DFT results

compound  space group  theory  result
TaV14Mo  Cmmm  r2SCAN  electrons per atom (filled shells, Ta 5d) 4.2; band centre from the Fermi level (filled shells, Ta 5d) -1.96 eV; electrons per atom (filled shells, V 3d) 4.0; band centre from the Fermi level (filled shells, V 3d) -1.42 eV; electrons per atom (filled shells, Mo 4d) 5.5; band centre from the Fermi level (filled shells, Mo 4d) -2.17 eV
Na2Ba4Mo2O11  Amm2  r2SCAN  electrons per atom (filled shells, Ba 5p) 5.9; band centre from the valence band top (filled shells, Ba 5p) -10.59 eV; electrons per atom (filled shells, Mo 4d) 3.4; band centre from the valence band top (filled shells, Mo 4d) -3.87 eV; electrons per atom (filled shells, O 2p) 5.1; band centre from the valence band top (filled shells, O 2p) -1.76 eV
Cs2SnAs2Se9  P21  r²SCAN+rVV10  electrons per atom (filled shells, Cs 5p) 6.0; band centre from the valence band top (filled shells, Cs 5p) -8.16 eV; electrons per atom (filled shells, Sn 5s) 1.3; band centre from the valence band top (filled shells, Sn 5s) -7.70 eV; electrons per atom (filled shells, Sn 5p) 2.1; electrons per atom (filled shells, As 4s) 1.8
ordered Mg0.5Hg0.5Se  P3m1  r²SCAN+rVV10  electrons per atom (filled shells, Hg 5d) 10; band centre from the valence band top (filled shells, Hg 5d) -6.37 eV; electrons per atom (filled shells, Se 4p) 5.2; band centre from the valence band top (filled shells, Se 4p) -2.23 eV
Lu5Re2O12  C2/m  r2SCAN  electrons per atom (filled shells, Lu 5d) 1.2; band centre from the valence band top (filled shells, Lu 5d) -4.74 eV; electrons per atom (filled shells, Lu 4f) 14; band centre from the valence band top (filled shells, Lu 4f) -3.75 eV; electrons per atom (filled shells, Re 5d) 4.5; band centre from the valence band top (filled shells, Re 5d) -5.18 eV
Fe2PdAu  P4/mmm  r2SCAN  electrons per atom (filled shells, Fe 3d) 6.6; band centre from the Fermi level (filled shells, Fe 3d) -3.15 eV; electrons per atom (filled shells, Pd 4d) 9.4; band centre from the Fermi level (filled shells, Pd 4d) -3.50 eV; electrons per atom (filled shells, Au 5d) 9.6; band centre from the Fermi level (filled shells, Au 5d) -5.40 eV
ordered BaTe0.25S0.75  Cmmm  r²SCAN+rVV10  electrons per atom (filled shells, S 3p) 5.5; band centre from the valence band top (filled shells, S 3p) -1.14 eV
TbHg3  P6_3/mmc  r2SCAN  electrons per atom (filled shells, Tb 5d) 2.8; band centre from the Fermi level (filled shells, Tb 5d) -2.41 eV; electrons per atom (filled shells, Hg 5d) 9.9; band centre from the Fermi level (filled shells, Hg 5d) -7.71 eV
Rb2MnGeI6  P1  r²SCAN+U+rVV10  electrons per atom (filled shells, Ge 4p) 1.9; electrons per atom (filled shells, I 5p) 5.5; band centre from the valence band top (filled shells, I 5p) -1.55 eV
Fr2Rb2OAt2  I4/mmm  r²SCAN+rVV10  electrons per atom (filled shells, Rb 4p) 6.0; band centre from the valence band top (filled shells, Rb 4p) -11.47 eV; electrons per atom (filled shells, O 2p) 5.4; band centre from the valence band top (filled shells, O 2p) -0.32 eV; electrons per atom (filled shells, At 6p) 5.7; band centre from the valence band top (filled shells, At 6p) -2.98 eV
LaPt2Zn9  I4_1/amd  r2SCAN  electrons per atom (filled shells, La 5d) 3.0; band centre from the Fermi level (filled shells, La 5d) -2.33 eV; electrons per atom (filled shells, La 4f) 0.2; band centre from the Fermi level (filled shells, La 4f) -1.49 eV; electrons per atom (filled shells, Pt 5d) 9.3; band centre from the Fermi level (filled shells, Pt 5d) -3.51 eV
C5H4CdN2O5  P21/c  r²SCAN+rVV10  electrons per atom (filled shells, N 2p) 3.7; band centre from the valence band top (filled shells, N 2p) -5.15 eV; electrons per atom (filled shells, H 1s) 0.5; band centre from the valence band top (filled shells, H 1s) -7.47 eV
CaSbSe2F  P4/nmm  r²SCAN+rVV10  electrons per atom (filled shells, Sb 5s) 1.8; band centre from the Fermi level (filled shells, Sb 5s) -9.24 eV; electrons per atom (filled shells, Sb 5p) 2.2; band centre from the Fermi level (filled shells, Sb 5p) -4.12 eV; electrons per atom (filled shells, Se 4p) 4.7; band centre from the Fermi level (filled shells, Se 4p) -2.95 eV
Sc6HfIn5  Immm  r2SCAN  electrons per atom (filled shells, Sc 3d) 1.8; band centre from the Fermi level (filled shells, Sc 3d) -1.40 eV; electrons per atom (filled shells, Hf 5d) 3.1; band centre from the Fermi level (filled shells, Hf 5d) -1.31 eV; electrons per atom (filled shells, In 5s) 1.2; band centre from the Fermi level (filled shells, In 5s) -5.93 eV
U4Re7Si6  Im-3m  r2SCAN  electrons per atom (filled shells, Si 3p) 2.6; band centre from the Fermi level (filled shells, Si 3p) -3.45 eV
Ca2ZnBiSb  Pmmn  r²SCAN+rVV10  electrons per atom (filled shells, Zn 3d) 10; band centre from the valence band top (filled shells, Zn 3d) -8.04 eV; electrons per atom (filled shells, Bi 6s) 1.9; band centre from the valence band top (filled shells, Bi 6s) -11.32 eV; electrons per atom (filled shells, Bi 6p) 4.7; band centre from the valence band top (filled shells, Bi 6p) -2.55 eV
Y2RhCu3  Fmmm  r2SCAN  electrons per atom (filled shells, Y 4d) 2.1; band centre from the Fermi level (filled shells, Y 4d) -2.53 eV; electrons per atom (filled shells, Rh 4d) 8.6; band centre from the Fermi level (filled shells, Rh 4d) -2.28 eV; electrons per atom (filled shells, Cu 3d) 9.7; band centre from the Fermi level (filled shells, Cu 3d) -3.25 eV
CuBr-IV  P4/nmm  r²SCAN+rVV10  electrons per atom (filled shells, Cu 3d) 9.9; band centre from the valence band top (filled shells, Cu 3d) -1.42 eV; electrons per atom (filled shells, Br 4p) 5.5; band centre from the valence band top (filled shells, Br 4p) -4.17 eV
ScTaC  Pmmn  r2SCAN  electrons per atom (filled shells, Sc 3d) 1.8; band centre from the Fermi level (filled shells, Sc 3d) -1.80 eV; electrons per atom (filled shells, Ta 5d) 3.8; band centre from the Fermi level (filled shells, Ta 5d) -3.10 eV; electrons per atom (filled shells, C 2p) 3.4; band centre from the Fermi level (filled shells, C 2p) -4.05 eV
Sr4Ta3O10  I4/mmm  r2SCAN  electrons per atom (filled shells, Ta 5d) 2.9; band centre from the Fermi level (filled shells, Ta 5d) -6.09 eV; electrons per atom (filled shells, O 2p) 5.1; band centre from the Fermi level (filled shells, O 2p) -6.75 eV
cubic Laves phase ZrV2  -  r2SCAN  electrons per atom (filled shells, Zr 4d) 3.2; band centre from the Fermi level (filled shells, Zr 4d) -1.21 eV; electrons per atom (filled shells, V 3d) 3.9; band centre from the Fermi level (filled shells, V 3d) -1.10 eV
Ba2SrPt9  R-3m  r2SCAN  electrons per atom (filled shells, Ba 5p) 5.9; band centre from the Fermi level (filled shells, Ba 5p) -13.15 eV; electrons per atom (filled shells, Pt 5d) 9.1; band centre from the Fermi level (filled shells, Pt 5d) -3.06 eV
Cs2AuF4  P4/mmm  r2SCAN  electrons per atom (filled shells, Cs 5p) 6.0; band centre from the valence band top (filled shells, Cs 5p) -7.22 eV; electrons per atom (filled shells, Au 5d) 9.1; band centre from the valence band top (filled shells, Au 5d) -3.37 eV; electrons per atom (filled shells, F 2p) 5.7; band centre from the valence band top (filled shells, F 2p) -3.76 eV
In8Sb  I4/mmm  r2SCAN  electrons per atom (filled shells, In 5s) 1.3; band centre from the Fermi level (filled shells, In 5s) -4.55 eV; electrons per atom (filled shells, In 5p) 1.7; band centre from the Fermi level (filled shells, In 5p) -3.62 eV; electrons per atom (filled shells, Sb 5s) 1.7; band centre from the Fermi level (filled shells, Sb 5s) -8.86 eV